Computed values

When Na2Er2B2TeO10 (space group P21/c) is calculated with r²SCAN, the E_form is -2.67 eV/atom.
Experiment gives CaHfO3 (Pnma) a formation enthalpy of -433 kcal/mol, or -3.755 eV/atom (298 K). We ran r²SCAN on CaHfO3 (space group R-3) and found that its E_form is -3.62 eV/atom.
We ran r²SCAN+U on perovskite NiKF3 and found that its E_form is -2.67 eV/atom.
We ran r²SCAN on BiLaCaSrO6 (space group P-4n2) and found that its E_form is -2.56 eV/atom.
When CsBi2CuS4 (space group Cmc21) is calculated with r²SCAN+rVV10, the E_form is -0.67 eV/atom.
When LaTi3O7 (space group P21/m) is calculated with r²SCAN+U, the E_form is -3.44 eV/atom.
Experiment gives LaF3 (P-3c1) a formation enthalpy of -1699.5 kJ/mol, or -4.4036 eV/atom (298 K). We ran r²SCAN on LaF3 (space group P6_3/mmc) and found that its E_form is -4.49 eV/atom.
We ran r²SCAN on SnAg4P10 (space group R3m) and found that its E_form is -0.07 eV/atom.
We ran r²SCAN on Ir2AlSr6O12 (space group C2/m) and found that its E_form is -2.51 eV/atom.
When LiBa2GaS4 (space group P21/m) is calculated with r²SCAN+rVV10, the E_form is -1.85 eV/atom.
We ran r²SCAN+U on InFeBa2O5 (space group Imma) and found that its E_form is -2.42 eV/atom.
We ran r²SCAN+U on CsFe3Se2O6F6 (space group P-3m1) and found that its E_form is -1.99 eV/atom.
When BaAl(BO3)F2 (space group P63/m) is calculated with r²SCAN, the E_form is -3.45 eV/atom.
When SnCdCu2Se2S2 (space group C2) is calculated with r²SCAN, the E_form is -0.49 eV/atom.
We ran r²SCAN on Ca2WO5 (space group C2) and found that its E_form is -2.92 eV/atom.
When V2O5 (Pmmn) is measured, the formation enthalpy is -370.6 kcal/mol (298.15 K). When V2O5 (space group C2/m) is calculated with r²SCAN+rVV10, the E_form is -2.49 eV/atom.
We ran r²SCAN on TaSbO4 (space group Pnna) and found that its E_form is -2.42 eV/atom.
When AlLiTe2 (space group I-42d) is calculated with r²SCAN+rVV10, the E_form is -0.83 eV/atom.
When CrMnAsO6 (space group P4_2nm) is calculated with r²SCAN+U, the E_form is -1.83 eV/atom.
Experimentally, Bi2TeSe2 (R-3m) has a formation enthalpy of -128 kJ/mol. When Bi2TeSe2 (space group R3m) is calculated with r²SCAN+rVV10, the E_form is -0.39 eV/atom.
When HgCd2Se2S (space group Cmc21) is calculated with r²SCAN+rVV10, the E_form is -0.56 eV/atom.
We ran r²SCAN+U on VBaO3 (space group P1) and found that its E_form is -2.89 eV/atom.
We ran r²SCAN+rVV10 on Bi4As2S3 (space group P-3m1) and found that its E_form is -0.21 eV/atom.
We ran r²SCAN+U on CrAg2F6 (space group P-1) and found that its E_form is -2.06 eV/atom.
When GaInCu2Se4 (space group I-4) is calculated with r²SCAN, the E_form is -0.56 eV/atom.
When Sr5Se4S (space group I4/mmm) is calculated with r²SCAN+rVV10, the E_form is -2.40 eV/atom.
We ran r²SCAN on Ba2NdSbO6 (space group R-3) and found that its E_form is -2.86 eV/atom.
We ran r²SCAN+rVV10 on ZrSeS2 (space group P2_1/m) and found that its E_form is -1.33 eV/atom.
When Au2SrBa4O8 (space group I4/mmm) is calculated with r²SCAN, the E_form is -2.10 eV/atom.
When IrSrF6 (space group R-3) is calculated with r²SCAN, the E_form is -2.65 eV/atom.
We ran r²SCAN on Sm2C3N6 (space group C2/m) and found that its E_form is -0.91 eV/atom.
We ran r²SCAN on BaNi2P4 (space group Immm) and found that its E_form is -0.76 eV/atom.